First-principles data

Compound & Symmetry & System & Theory & Volume per atom [A^3/atom] \\
\hline
monoclinic La$_{4}$CuAlO$_{8}$ & C2/m, No. 12 & -2.4% biaxial strain in the (010) plane & MACE-MPA-0 (machine-learned potential) & 13.5 \\
trigonal Sr$_{3}$P$_{2}$As$_{4}$I$_{4}$ & P3m1, No. 156 & - & PBE & 37.2 \\
CoNiSi4 & R-3m & +1% uniaxial strain along [1-100] & GFN1-xTB (tight binding) & 14.3 \\
orthorhombic Sc$_{2}$InAl$_{3}$N$_{6}$ & Amm2, No. 38 & - & PBE & 10.4 \\